DFT results

Na$_4$Al$_2$TaNbO$_{10}$ [Pm], (011)-oriented surface
functional: r²SCAN
surface energy: 1.23 J/m²